Computed values

compound, system, functional, remark, ground-state Bader charge of O [e], "Bader atomic charge q(O) in the core-hole final state, hole charge counted [e]"
"silanol-terminated SiO₂ (α-cristobalite, (101) face) with 4.9 single ≡Si–OH sites per nm²", "surface O atom (bonded to H and Si, and to Hf of the adsorbate; donating an H bond to O; level with the adsorbate-free surface's top heavy atom) beside the adsorbed product of the step O-HfCl3* + H2 → O-HfHCl2* + HCl (earlier: HfCl4 binds at O-H and loses Cl as HCl), coverage = 0.61/nm2", r2SCAN on r2SCAN+rVV10 geometries, the product may have lower forms, -1.48, -0.92